DFT results

GGA-PBEsol predicts that NiPtZr$_{2}$Si$_{2}$ [P2$_{1}$/m] has a volume of 15.3 Å³ per atom.